First-principles data

[r2SCAN+rVV10] MnTaTe2 [P3m1]: calculated density = 7.92 g/cm^3, energy relative to competing phases = 223 meV atom⁻¹, cohesion energy = 4.45 eV atom⁻¹, electronic density of states at the Fermi level N(E_F) = 0.08 per eV per atom
[DFT (r2SCAN)] Rh7Y4Ge6 [C2/m]: calculated density = 8.28 g/cm^3, energy relative to competing phases = 56 meV atom⁻¹, cohesion energy = 5.52 eV atom⁻¹, electronic density of states at the Fermi level N(E_F) = 0.38 per eV per atom
[r2SCAN+rVV10] La2CoSb3 [Pnma]: calculated density = 6.76 g/cm^3, energy relative to competing phases = 160 meV atom⁻¹, cohesion energy = 4.53 eV atom⁻¹, electronic density of states at the Fermi level N(E_F) = 0.23 per eV per atom
[r2SCAN+rVV10] BiY2O5 [P-1]: calculated density = 6.75 g/cm^3, energy relative to competing phases = 25 meV atom⁻¹